{"compound": "ScFe7O12", "space_group": "Cm", "method": "PBE+U", "largest spin moment on one atom [μB]": 4.260}
{"compound": "Sc5N4P", "space_group": "I4/m", "method": "PET-MAD-S 1.6 (machine-learned potential)", "remark": "without LO-TO splitting", "top optical phonon [cm-1]": 562}
{"compound": "hafnium zirconium sulfide HfZrS₄", "system": "2D sheet, +2% equibiaxial in-plane strain", "method": "PBEsol", "ionization energy [eV]": 6.48}
{"compound": "nickel zirconium phosphide NiZrP₂", "space_group": "P4/nmm", "method": "PBE", "density of states within about 0.2 eV of the Fermi level [states/eV per atom]": 0.438, "shear modulus (Hill average) [GPa]": 79.53, "Young's modulus (Hill average) [GPa]": 203.5, "elastic constant C11 [GPa]": 257.3, "elastic constant C12 [GPa]": 93.10, "elastic constant C13 [GPa]": 109.5}
{"compound": "hafnium titanate", "space_group": "C2", "system": "(001)-plane biaxial strain: +2%, cell clamped out of plane", "method": "PBEsol", "mean distance to the nearest neighbour [Å]": 1.932, "shortest distance from Ti to its first shell of neighbours [Å]": 1.863, "longest distance from Ti to its first shell of neighbours [Å]": 2.173}
{"compound": "GeSiN₂O", "space_group": "Cc", "system": "(100) biaxial strain, ε = +1.5%", "method": "LDA", "mean electron mass [m_e]": 0.46}
{"compound": "vanadium dioxide", "space_group": "Pmc2₁", "method": "r2SCAN", "remark": "not the ground state; doubtful: the cell's symmetry or starting geometry may have kept it from a lower structure", "theoretical smallest direct gap [eV]": 0.794}
{"compound": "lithium beryllium arsenide LiBeAs", "space_group": "P4/nmm", "system": "+1% uniaxial strain parallel to [100]", "method": "GLLB-SC", "theoretical band gap [eV]": 1.84}
{"compound": "gold indium oxide AuInO₂", "space_group": "R-3m", "method": "r2SCAN", "theoretical smallest direct gap [eV]": 1.347}
{"compound": "SnCsI₂Br", "space_group": "Imma", "system": "C2/m-ordered", "method": "PBE", "volume [Å³/atom]": 47.5}
{"compound": "zinc indium aluminum oxide Zn₂InAl₃O₈", "space_group": "R-3m", "method": "PBE", "mean electron mass [m_e]": 0.28}
{"compound": "Pb₈S₃Se₅", "space_group": "Pm", "method": "LDA", "theoretical band gap [eV]": 0.23}